Crystal  System  Method  Remark  Result
aqueous-phase oxidation of the germanium–silicon bond in GeH2(SiH3)-SiH3 (a model cluster for SiGe) using H2O2 as the oxidant along with NH3  extra explicit H2O: 3, etchant: 1 M and preassociated, oxidation: multistep  ωB97M-V/SMD//B3LYP-D4  this method missed its lab check; the vibrations don't confirm a saddle; ωB97M-V's barriers for Ge and SiGe are far above those from measured etch rates  Δ‡G at 25 °C (greatest increase from the reactants or any preceding local minimum) 78.0 kJ mol⁻¹; per-bond log10 TST rate (rate in s⁻¹) for 1 M preassociated etchant at T = 25 °C -0.9
reaction of HF2⁻(aq) with the low-k SiOCH model cluster Si(CH3)2(OH)-OSi(OH)3 that cleaves the Si–O bond  explicit solvation by 3 extra waters, 1 molar etchant, direct channel, not via an adduct  ωB97M-V/C-PCM//B3LYP-D4  this method missed its lab check; a lower path may exist  Δ‡G at 25 °C (greatest increase from the reactants or any preceding local minimum) 85.4 kJ mol⁻¹; log10 of the Eyring rate constant per bond (s⁻¹) at 25 °C and 1 M etchant -2.2
aqueous cleavage of the Hf-O bond of Hf(OH)3-OZr(OH)3 (a cluster model of doped or mixed HfO2) by HF with H3O⁺  3 further explicit waters, etchant at 1 mol/L, its parts already together, a second alternative to the lowest path found, a path on which the metal first binds the new group  ωB97M-V/C-PCM//B3LYP-D4  this method missed its lab check; the metal has fewer neighbors than in many solids, so may react far more easily than its film; the metal may hold too few waters; ωB97M-V's barriers on metals are below measured ones; forms with a further bridge, which can be much lower, were left out  Δ‡G at 25 °C (greatest increase from the reactants or any preceding local minimum) 105.7 kJ mol⁻¹
aqueous cleavage of the B-N bond of B(OH)2-NHBH2 (a cluster model of boron nitride) by acid hydrolysis with H3O⁺  3 additional explicit water molecules, 1 M etchant, associative pathway, not the lowest path found  DLPNO-CCSD(T)/CBS//B3LYP-D4 plus ωB97M-V/SMD solvation  this method missed its lab check; probably too high, as the hydronium must stay beside the bond  Δ‡G at 25 °C (greatest increase from the reactants or any preceding local minimum) 113.6 kJ mol⁻¹
OH⁻-mediated Si–N bond breaking in the Si(NH2)2F-NHSiH3 cluster model of silicon nitride in water  no further explicit waters, etchant at 1 mol/L, associative path  r2SCAN-D4/SMD//B3LYP-D4  this method missed its lab check; with so few waters the separated reactants lie too high, so the etchant seems too reactive; ωB97M-V's Si-N barriers are far below those from measured etch rates  Δ‡G at 25 °C (greatest increase from the reactants or any preceding local minimum) 65.1 kJ mol⁻¹; log10 of the Eyring rate constant per bond (s⁻¹) at 25 °C and 1 M etchant 1.4
aqueous-phase hydrolysis of the Si-C linkage by H3O⁺ in the Si(CH3)3-CH3 cluster representing a low-κ organosilicate dielectric  explicit solvation by 3 extra waters, 1 molar etchant, dissociative channel  ωB97M-V/SMD//B3LYP-D4  this method missed its lab check; probably too high, as the hydronium must stay beside the bond  Δ‡G at 25 °C (greatest increase from the reactants or any preceding local minimum) 155.8 kJ mol⁻¹; log10 of the Eyring rate constant per bond (s⁻¹) at 25 °C and 1 M etchant -14.5; dilute-limit log k at 25 °C (k = second-order Eyring rate constant per bond in M⁻¹ s⁻¹) -14.5
aqueous cleavage of the Si-Si bond of SiF-Si at a corner of a ten-atom cage cut from silicon and capped with H, as on a (111) face (a cluster model of silicon) by F⁻  3 additional explicit water molecules, 1 M etchant, associative pathway, not the lowest path found  LC-ωPBE-D3(BJ)/SMD//B3LYP-D4  this method missed its lab check  Δ‡G at 25 °C (greatest increase from the reactants or any preceding local minimum) 106.4 kJ mol⁻¹
the aqueous cleavage of the Si-O bond of Si(C3H7)(OH)2-OSiH3 (a cluster model of a low-k film or a silane's monolayer) by HF2⁻  3 further explicit waters, etchant at 1 mol/L, associative path  r2SCAN-D4/SMD//B3LYP-D4  this method missed its lab check; a lower path may exist  Δ‡G at 25 °C (greatest increase from the reactants or any preceding local minimum) 55.0 kJ mol⁻¹; log10 of the Eyring rate constant per bond (s⁻¹) at 25 °C and 1 M etchant 3.1